Computed values

optB86b-vdW run on a bilayer of H-MoSTe (S-Mo-Te from the bottom) in AbA AbA stacking, sites lettered from the bottom, anions in capitals (remark: not checked against measurements; rough, as the gap is nearly or fully closed; sensitive to the choice of valence shells) finished: relative energy with respect to AbA BcB stacking = 88.23 meV per unit cell, interlayer gap Δz between the interfacial atomic planes = 3.829 angstrom
rev-vdW-DF2 run on MoSSe bilayer (SMoSe/SeMoS from the bottom) at the half-way registry between AbA BcB and AbA CaC, in-plane lattice strained +4% along both axes, site letters run upward, cations lowercase and anions uppercase (remark: not checked against measurements; sensitive to the choice of valence shells) finished: relative energy with respect to AbA BcB stacking = 18.50 meV per unit cell, interlayer gap Δz between the interfacial atomic planes = 3.257 angstrom
LDA run on WSSe bilayer, AbA AbA stacked, layers S-W-Se (lower) and Se-W-S (upper) counted from the bottom, in-plane lattice strained +4% along both axes, site letters run upward, cations lowercase and anions uppercase (remark: not checked against measurements) finished: relative energy with respect to AbA BcB stacking = 73.04 meV per unit cell, interlayer gap Δz between the interfacial atomic planes = 3.819 angstrom